Simulation summary

Task: estimate the rev-vdW-DF2 result for C2N2H5Cl (Cmc21).
Answer: theoretical E<sub>g</sub> (direct) 5.013 eV

Q: What does DFT (PBEsol) give for the (001) surface of Ba7Sb4O (C2/m) (9.7 Å film)?
A: The theoretical E<sub>g</sub> (direct) is 1.171 eV.

Q: What does DFT (PBEsol) give for the rubidium calcium chloride (100) surface (I4/mcm, tetragonal) (14.7 Å film)?
A: The theoretical E<sub>g</sub> (direct) is 4.936 eV.

Task: estimate the rMGGAC result for Al<sub>2</sub>GaP<sub>3</sub> (Cmc2<sub>1</sub>, orthorhombic) (remark: doubtful: the run may have ended in a false, metastable or unconverged electronic or spin state).
Answer: theoretical E<sub>g</sub> (direct) 2.659 eV